Simulation summary

trigonal MgCdSeS (space group P3m1) by r²SCAN+rVV10 -> average QTAIM charge of Mg 1.66 e, average QTAIM charge of Cd 0.92 e, average QTAIM charge of Se -1.44 e, average QTAIM charge of S -1.13 e
K2CaPaSe4 (space group P2/m) by r²SCAN+rVV10 -> average QTAIM charge of K 0.80 e, average QTAIM charge of Ca 1.50 e, average QTAIM charge of Pa 2.12 e, average QTAIM charge of Se -1.30 e
rhombohedral Pd$_{20}$Te$_7$ (space group R$\bar{3}$) by r2SCAN meta-GGA -> average QTAIM charge of Pd -0.12 e, average QTAIM charge of Te 0.33 e
CuNi5Se8 (space group F-43m) by r2SCAN meta-GGA -> average QTAIM charge of Cu 0.44 e, average QTAIM charge of Ni 0.52 e, average QTAIM charge of Se -0.38 e